DFT results

Ni3Sn2Sb2 [C2/m] (-1.5% [001] uniaxial strain) was studied in LDA, where its density of electronic states g(E) within roughly 0.2 eV on either side of the Fermi level equals 0.403 states/eV per atom, its strain energy Es equals 1.527 meV atom⁻¹ and its axial stress under uniaxial loading (tensile positive) equals -1.905 GPa.
CdSnSeTe [R3m] was studied in r2SCAN, where its density of electronic states g(E) within roughly 0.2 eV on either side of the Fermi level equals 0.088 states/eV per atom.
Within AM05, Sr2TiMnO6 [P4/mmm] (remark: not the ground state; doubtful) is found to have a density of electronic states g(E) within roughly 0.2 eV on either side of the Fermi level of 0.115 states/eV per atom and a spin polarization near EF of 97.80 %.
MnFeSe2 [P-3m1] (-2.4% uniaxial strain along [0001], other dimensions held) was studied in PBE (remark: doubtful), where its density of electronic states g(E) within roughly 0.2 eV on either side of the Fermi level equals 0.433 states/eV per atom and its spin polarization near EF equals 39.04 %.
Within PBEsol, BaPt5 [P6/mmm] (ε_biax = +0.75% in the (0001) plane) is found to have a density of electronic states g(E) within roughly 0.2 eV on either side of the Fermi level of 0.640 states/eV per atom.
magnesium peroxide (MgO2) [P42/mnm] was studied in PW91, where its density of electronic states g(E) within roughly 0.2 eV on either side of the Fermi level equals 1.653 states/eV per atom.
Within PBE, PtPd3Ge2Si2 [Amm2] is found to have a density of electronic states g(E) within roughly 0.2 eV on either side of the Fermi level of 0.231 states/eV per atom.
Within r2SCAN, titanium monosilicide (TiSi) [Cmmm] is found to have a density of electronic states g(E) within roughly 0.2 eV on either side of the Fermi level of 0.513 states/eV per atom.